Computed values

Calculations on C18H16Cl2N4O2S2 in No. 2 with r²SCAN+rVV10 yield an electron band mass of 2.70 m_e.

Calculations on B1 Ca2 Ir2 in No. 71 with DFT (r2SCAN) yield an ε_2 at 3 eV excluding the intraband (Drude) term of 14 and an ε_2 at 5 eV excluding the intraband (Drude) term of 7.9.

With DFT (r2SCAN), we obtain for Pd5 Sb1 Zn2 in No. 42 a ⟨ε_2^inter⟩ (800–2500 nm) of 52.

Calculations on Ca4 In1 N1 in No. 63 with r²SCAN+rVV10 yield a main component V_zz of the EFG tensor at In of -5.39 ×10²¹ V/m², an electric field gradient asymmetry η at the indium nucleus of 0.44, an unsigned quadrupole coupling constant (QCC) of In of 101 MHz, a highest NQR transition frequency for In of 16.5 MHz, a main component V_zz of the EFG tensor at N of 1.66 ×10²¹ V/m² and an electric field gradient asymmetry η at the nitrogen nucleus of 0.50.